Computed values

With r2SCAN+rVV10, we obtain for MgAl2BiSbTe in P3m1 an enthalpy of formation of -0.38 eV atom⁻¹.
With r2SCAN+rVV10, we obtain for Sn4S5 in I4/m an enthalpy of formation of -0.42 eV atom⁻¹.
With r²SCAN, we obtain for GeSi3C4 in Pmn21 an enthalpy of formation of -0.13 eV atom⁻¹.
Calculations on NdLuSc2O6 in Ibca with r²SCAN yield an enthalpy of formation of -3.73 eV atom⁻¹.